Simulation summary

HSE06 hybrid DFT predicts that hexagonal ZnGaZr6 in #187 (remark: doubtful: it includes the strain energy of another functional's geometry) has an enthalpy of formation of -0.2 eV per atom. HSE06 hybrid DFT predicts that FeNbO4 in Pnc2 (remark: not the ground state) has an enthalpy of formation of -2.3 eV per atom. PET-OMat-S (machine-learned potential) gives monoclinic SnPb2MgTeS3 in #6 an enthalpy of formation of -0.6 eV per atom. DFT-LDA predicts that cubic SnAgPdHf in #216 has an enthalpy of formation of -0.4 eV per atom. PBEsol+SOC gives hexagonal TlLa2RbSe4 in #187 (remark: doubtful: it includes the strain energy of another functional's geometry) an enthalpy of formation of -1.6 eV per atom. r2SCAN meta-GGA predicts that rhombohedral In2SnS2Te2 in #160 (remark: doubtful: it includes the strain energy of another functional's geometry) has an enthalpy of formation of -0.4 eV per atom. DFT-LDA predicts that NbPd4 in I4/m (remark: doubtful: it includes the strain energy of another functional's geometry) has an enthalpy of formation of -0.4 eV per atom. LAK predicts that tetragonal PtCoSi4 in #123 has an enthalpy of formation of -0.3 eV per atom. DFT (PBEsol) gives tetragonal In3As2P in #119 an enthalpy of formation of -0.2 eV per atom. DFT-LDA predicts that Ga5P4Sb in Imm2 has an enthalpy of formation of -0.3 eV per atom. RPA@r²SCAN predicts that orthorhombic ordered W0.5Mo0.5Pt in #25 has an enthalpy of formation of -0.3 eV per atom. DFT-LDA predicts that rhombohedral double perovskite BiBa2SbO6 has an enthalpy of formation of -2.4 eV per atom. r²SCAN+rVV10 predicts that Zr5TiN6 in P-3m1 has an enthalpy of formation of -2.0 eV per atom. r2SCAN meta-GGA predicts that tetragonal GaAg2CaS4 in #121 has an enthalpy of formation of -0.9 eV per atom. DFT (PBEsol) gives Co3In2Ge2 in Immm an enthalpy of formation of -0.1 eV per atom. DFT-LDA gives tetragonal Ga2SiS in #122 (remark: doubtful: it includes the strain energy of another functional's geometry) an enthalpy of formation of -0.3 eV per atom.